Computed values

Calculations on an added Si atom (bonded to 1 C at 1.99 Å, 2 Al at 2.72 to 2.73 Å and 1 Hf at 3.22 Å; in the electrode's outer plane) at Si on Ti's site (in the electrode's outer plane) in a stack of m-phase HfO2(001) contacted on both sides by Ti3AlC(001) with LAK ΔSCF on r2SCAN geometries (remark: atoms' shifts narrowly missed their lab check; one small model of the interface; atoms move off their sites; the stack's own moments are left out; the oxide's binding energies are probably too high) yield a Si 2p CEBE (zero at E_F, scale calibrated to one measured line) of 100.03 eV.